Q: What does LDA give for Cd2K2Po2S (C2/m)?
A: The E_f is -0.70 eV/atom.

Q: What does OFR2 give for Al2Ga4PSb5 (P3m1)?
A: The E_f is -0.21 eV/atom.

Task: estimate the SevenNet-0 (machine-learned potential) result for GeI6InSb (P312).
Answer: E_f -0.53 eV/atom

Q: What does HSE06 give for BBeZn (F-43m)?
A: The E_f is 0.34 eV/atom.